Computed values

| formula | case | method | remark | result |
|---|---|---|---|---|
| α-cristobalite SiO2(101) with 4.9 single silanols per nm² | reaction O-Ge(OEt)3* + NH3 → O-Ge(NH2)(OEt)2* + EtOH (co-reactant's ligand exchange; following O-H* + Ge(OEt)4 → O-Ge(OEt)3* + EtOH; the grafted Ge is bonded to one O of the surface), 1.63 nm² cell | rev-vdW-DF2//r²SCAN+rVV10 | not checked against measurements | initial-state adsorption energy ΔE_ads (negative if energetically favourable) -0.71 eV; energy of reaction ΔEr (reactants and products both separated) 0.51 eV; energy of the separated products relative to the separated reactants for the best site identified 0.23 eV; energy of reaction with all products still adsorbed, relative to the isolated reactants -0.33 eV; gaseous product desorption energy 0.83 eV |
| Si(100)-(2×1), with one H on each dimer atom | etch step (*Si)SiCl3 + Cl(g) → *Si• + SiCl4(g) (Cl• breaking the last Si-Si back bond; once the site has reacted with 2 HCl), 1.18 nm² cell | HSE06-D3(BJ)//r²SCAN+rVV10 with a ωB97M-V cluster correction | not checked against measurements; without the halogen atom's spin-orbit coupling | initial-state adsorption energy E_ads (negative values indicate binding) -0.16 eV |
| β-Si3N4(0001) terminated with 6.0 NH2/nm² and 6.0 NH/nm² | etch step (*N)SiF3 + HF(g) → *NH + SiF4(g) (HF breaking the last Si-N back bond; once the site has reacted with 2 HF; the site also has a dative bond), 1.50 nm² supercell | r²SCAN+rVV10 | not checked against measurements; other bonds change too; the reference surface relaxed to a lower form | initial-state adsorption energy E_ads (negative values indicate binding) -0.85 eV; reaction energy at infinite separation of both reactants and products -0.61 eV |
| bromine-passivated Ge(100)-2×1 surface with one bromine atom on each dimer atom | etch step (*Ge)2(*GeBr)GeBr + Br2(g) → (*Ge)(*GeBr)GeBr2 + *GeBr (Br2 breaking the Ge-Ge back bond), cell area 1.28 nm² | r²SCAN+rVV10 | not checked against measurements | binding energy of the reactant to the surface (negative if bound) -0.23 eV; reaction energy from separated reactants to product -0.52 eV |